{"compound": "α-cristobalite SiO2(101) with 4.9 single silanols per nm²", "system": "etch step (*O)Si(OH)3 + H2O(g) + NH3(g) → *OH + NH3(g) + Si(OH)4(g) (H2O breaking the last Si-O back bond, with NH3 as the proton's relay; once the site has reacted with 2 H2O), 1.63 nm² cell", "method": "r²SCAN+rVV10", "equilibrium length of the product's new O-H bond [Å]": 0.97}
{"compound": "the gas-phase reaction CH3NHCN → CH2NCN + H2", "method": "r²SCAN+rVV10//PBE0-D3(BJ)", "remark": "not checked against measurements", "298 K enthalpy of reaction [kJ/mol]": 124.6}
{"compound": "baddeleyite-type HfO2", "system": "S atom occupying an O lattice site adjacent to an O vacancy, +2 charge state, on the oxygen site with 3 hafnium neighbors between 2.04 and 2.14 Å", "method": "r2SCAN", "remark": "such values missed their lab check", "initial-state O 1s BE shift vs. pristine bulk (one atom, 4.1 Å from defect center) [eV]": 0.60, "initial-state O 1s BE shift vs. pristine bulk (one atom, 5.5 Å from defect center) [eV]": 0.60}
{"compound": "clean (0001) surface of ruthenium", "system": "reaction [C2H3O2]* + Hf(NEtMe)4 → NEtMe* + [C2H3O2]Hf(NEtMe)3* (Hf(NEtMe)4 = tetrakis(ethylmethylamido)hafnium) at a full inhibitor layer of acetic acid (bound by AcOH → C2H3O2* + ½ H2; 7.6 per nm²), less one molecule per cell,, in-plane cell area 1.57 nm², pressure of the gas 10 Pa", "method": "transition-state theory on r²SCAN+rVV10", "remark": "not checked against measurements; from a constrained structure, not a true saddle; the final products' energy is unknown; with estimated vibrations", "lg(r_net / s⁻¹) per site, competing pathways excluded, T = 150 °C": -30.6, "lg(r_net / s⁻¹) per site, competing pathways excluded, T = 250 °C": -26.1, "lg(r_net / s⁻¹) per site, competing pathways excluded, T = 350 °C": -23.0}
{"compound": "low-density amorphous InGaZnO4 (5.24 g/cm³)", "system": "O atom (bonded to 1 In, 1 Ga and 1 Zn; 3.01 Å from the defect) at interstitial H (charge -1; as H on metal; nearest metals In at 1.8 Å, In at 2.8 Å, Ga at 3.0 Å, Zn at 3.2 Å and In at 3.3 Å)", "method": "LAK on r²SCAN geometries", "remark": "such values missed their lab check; a learned potential made the glass; usually not the lowest form at this charge; includes a lasting rearrangement of the glass", "NQCC C_Q for ¹⁷O [MHz]": 3.85}
{"compound": "amorphous Si3N4 with 4.3 NH2 and 4.3 NH per nm²", "system": "band of the symmetric N-H stretch of hydrogen-bonded NH2 bonded to Si (mixed with the antisymmetric N-H stretch of weakly hydrogen-bonded NH2 bonded to Si; one mode per cell), 1.2 nm² cell", "method": "r²SCAN+rVV10", "remark": "one small patch, and a learned potential made the glass", "average bond length for the stretching mode [Å]": 1.008, "k_∥ (Cartesian, interatomic, along the bond) [eV/Å²]": 42.8, "weight of the assigned motion in the band [%]": 68, "H···N hydrogen-bond length [Å]": 2.13}
{"compound": "c-Si", "system": "Zn interstitial defect, net charge: +1, unpaired electrons: 1", "method": "r2SCAN", "separation between the zinc atom and each of its 4 nearest silicon atoms [Å]": 2.46, "stretching force constant between zinc and each of its 4 nearest silicon atoms [eV/Å²]": 4.1, "Zn–Si distance (5th to 10th nearest Si atoms) [Å]": 2.76, "Zn–Si stretching force constant for the 5th to 10th nearest Si atoms [eV/Å²]": 1.4}
{"compound": "CoSi2(111) (bare, Si-Co-Si termination)", "system": "N atom (bonded to 2 C and Zr) of intact adsorbed Zr(NEtMe)4, areal coverage of 0.91 per square nanometer", "method": "RPBE ΔSCF on r²SCAN+rVV10 geometries", "remark": "its lab check passed, but had no case like this; the hole is probably overscreened in this small cell", "Fermi-referenced N 1s XPS binding energy calibrated to a single measured peak [eV]": 397.97}